Computed values

Formula  Space group  System  Theory  Remark  Result  experiment
BeAg₂TiSe₄  #121  -  r²SCAN+D3(BJ)  -  average electron effective mass 2.31 m0  -
NaLi₃Cl₃Br  #221  -  DFT (PBEsol)  -  static dielectric constant ε0 42.7  -
GaAlP₂  #115  [100]–[001] shear strain: +6.75%  r2SCAN meta-GGA  -  strain energy 20.24 meV atom⁻¹; shearing stress (τ) 4.705 GPa  -
Si₆CSn₃Ge₂  #5  -  DFT-LDA  -  mean density of states in a window of roughly ±0.4 eV centred on EF 0.116 states/eV per atom  -
Re₂CoSn₃  #65  -  vdW-DF-C09  -  V/N 19.3 Å3/atom  -
NiAu₃  #123  biaxial ε∥ = -1.5%, (001) plane  MACE-MPA-0 (machine-learned potential)  -  V/N 16.2 Å3/atom  -
AuRhO2  P63/mmc  -  r2SCAN meta-GGA  -  orientationally averaged effective hole mass (harmonic average) 4.179 m0  -
tetragonal YSi₂  -  +1.5% [100] uniaxial strain  r2SCAN meta-GGA  -  cell length c 14.43 Å; calculated density 4.171 g/cm³; avg. NN distance rNN 2.586 Å; minimum distance from Si to its nearest neighbors 2.344 Å; distance from silicon to the furthest atom in its first coordination sphere 2.385 Å; ⟨ε⊥⟩ -0.550 %  unstrained YSi2 (alpha-ThSi2 type, I41/amd): a = 4.04, c = 13.42 Å; unstrained YSi2 (tetragonal, I41/amd): density = 4.39 g/cm³ (theoretical density)
TiHfC₂  #166  fixed TiVC₂ cell  HSE06 hybrid DFT  -  lowest zone-center optical phonon frequency (negative if imaginary) 286.7 cm⁻¹  -
BaPd₂Ga  #166  -  SevenNet-l3i5 (machine-learned potential)  -  elastic tensor component C44 11.02 GPa; Hill-averaged Poisson ratio 0.372; aggregate compressional wave velocity VP 3.347 km s⁻¹; transverse acoustic velocity vT in polycrystalline form 1.511 km s⁻¹; Debye temperature from elastic constants 174.6 K  -
RbLiHgSe₂  #119  -  HSE06 hybrid DFT  -  formation enthalpy -0.99 eV atom⁻¹  -
Sn₂C  #119  -  r2SCAN meta-GGA  -  V/N 22.0 Å3/atom  -
KInSiGeO₆  #5  -  r²SCAN+D3(BJ)  -  average high-frequency dielectric constant 3.088; long-wavelength refractive index n∞ averaged over polarisation directions 1.757  -
RhPt₂Al₂  #164  -  r²SCAN+SOC  -  formation enthalpy -0.92 eV atom⁻¹  -
HfGa₂Al₃  #115  -  HSE06 hybrid DFT  -  lowest zone-center optical phonon frequency (negative if imaginary) 89.57 cm⁻¹  -
Al₃Ga  #221  -  HSE06 hybrid DFT  doubtful: it includes the strain energy of another functional's geometry  formation enthalpy 0.03 eV atom⁻¹  -
CsRbLa2O4  P-6m2  +1.5% biaxial strain in the (0001) plane  r²SCAN+D3(BJ)  -  strain energy 5.421 meV atom⁻¹; mean in-plane stress σ∥ (positive = tensile) 2.817 GPa  -
cubic diamond (C)  -  biaxial ε∥ = -1.5%, (110) plane  r2SCAN meta-GGA  -  lowest zone-center optical phonon frequency (negative if imaginary) 1335 cm⁻¹; average high-frequency dielectric constant 5.738; long-wavelength refractive index n∞ averaged over polarisation directions 2.395  unstrained C (diamond, Fd-3m): electronic permittivity = 5.5 (table mostly at 300 K), refractive index = 2.417 (white light)
BaSe₂S  #113  -3% [100] uniaxial strain  r2SCAN meta-GGA  -  lowest zone-center optical phonon frequency (negative if imaginary) 64.64 cm⁻¹  -
MgZr₃Pt₂AuAl₂  #38  -  PET-OMat-S (machine-learned potential)  -  modulus of rigidity (Hill average) 46.73 GPa; polycrystalline Young's modulus (Hill) 125.2 GPa; Hill-averaged Poisson ratio 0.339; aggregate compressional wave velocity VP 4.544 km s⁻¹; transverse acoustic velocity vT in polycrystalline form 2.241 km s⁻¹; Debye temperature from elastic constants 282.6 K  -
GaAlNP  #160  biaxial ε∥ = +0.5%, (0001) plane  DFT (PBEsol)  -  strain energy 0.503 meV atom⁻¹; mean in-plane stress σ∥ (positive = tensile) 1.068 GPa  -
Cs₃Au₂I  #71  -  MN12-SX  -  computed band gap Eg 2.77 eV  -
HfTi₂GeC₄  #156  -  DFT-LDA  -  computed lowest direct band-gap energy E_dir 0.921 eV  -
Sc2InYN4  P2/m  -  MN15-L  -  orientationally averaged effective hole mass (harmonic average) 0.452 m0  -